DFT results

monoclinic HfO2 (P21/c), Br on O's site, on the O site with 3 Hf neighbours at a mean 2.08 Å, net spin 1 μB at charge 0 and 0 μB at charge -1 by hybrid DFT (HSE06) (remark: such barriers missed their lab check, and real ones can be far lower) → classical e⁻ capture barrier (CCD curve crossing, q$_{initial}$ = 0) 0.06 eV, Marcus electron-capture barrier, q = 0 0.06 eV
β-Si$_{3}$N$_{4}$ (P6$_{3}$/m), Hf substituting for Si, net spin 1 μB at charge -1 and 0 μB at charge -2 by DFT (r2SCAN) (remark: such barriers missed their lab check, and real ones can be far lower) → classical e⁻ capture barrier (CCD curve crossing, q$_{initial}$ = -1) 0.11 eV, Marcus electron-capture barrier, q = -1 0.12 eV, Marcus hole-capture barrier, q = -2 1.79 eV
4H-SiC, Mo interstitial, net spin 2 μB at charge +2 and 1 μB at charge +1 by DFT (r2SCAN) (remark: the spin is unsure; from an extrapolated curve; such barriers missed their lab check, and real ones can be far lower) → classical hole-capture energy barrier from the crossing of the configuration-coordinate curves, initial charge +1 0.06 eV
diamond cubic Si (Fd-3m), interstitial As, net spin 0 μB at charge +3 and 1 μB at charge +2 by DD-r2SCAN (remark: the same atoms are lower as another defect; it has rearranged away from the named sites; one charge is never the lowest (negative U); the carrier changes its orbital on the way; one vibration describes it poorly; such barriers missed their lab check, and real ones can be far lower) → classical hole-capture energy barrier from the crossing of the configuration-coordinate curves, initial charge +2 0.12 eV
InGaZnO$_{4}$ (indium gallium zinc oxide) (P2/m), N substituting for O, with its cations ordered, on the O site with 3 In + 1 Zn neighbours at a mean 2.12 Å, net spin 1 μB at charge +4 and 2 μB at charge +3, in a metastable form at charge +3 by DFT (r2SCAN) (remark: it has rearranged away from the named sites; one charge is never the lowest (negative U); an unsure charge correction; such barriers missed their lab check, and real ones can be far lower) → classical hole-capture energy barrier from the crossing of the configuration-coordinate curves, initial charge +3 0.06 eV
hexagonal GaN, complex formed by Sn substituting for Ga and a Ga vacancy, net spin 1 μB at charge -1 and 0 μB at charge -2 by DD-r2SCAN (remark: such barriers missed their lab check, and real ones can be far lower) → classical e⁻ capture barrier (CCD curve crossing, q$_{initial}$ = -1) 0.22 eV, Marcus electron-capture barrier, q = -1 0.27 eV, Marcus hole-capture barrier, q = -2 0.95 eV
quartz (SiO$_{2}$) (P3$_{2}$21), complex formed by B substituting for Si and an O vacancy, net spin 0 μB at charge +1 and 1 μB at charge 0, in a metastable form at charge 0 by hybrid DFT (HSE06) (remark: one vibration describes it poorly; from an extrapolated curve; such barriers missed their lab check, and real ones can be far lower) → classical e⁻ capture barrier (CCD curve crossing, q$_{initial}$ = +1) 0.08 eV, Marcus electron-capture barrier, q = +1 0.02 eV
monoclinic ZrO$_{2}$ (P2$_{1}$/c), S substituting for O, on the O site with 3 Zr neighbours at a mean 2.09 Å, net spin 1 μB at charge +3 and 0 μB at charge +2, in a metastable form at charge +2 by DFT (r2SCAN) (remark: it has rearranged away from the named sites; one charge is never the lowest (negative U); such barriers missed their lab check, and real ones can be far lower) → classical e⁻ capture barrier (CCD curve crossing, q$_{initial}$ = +3) 1.74 eV, Marcus electron-capture barrier, q = +3 2.09 eV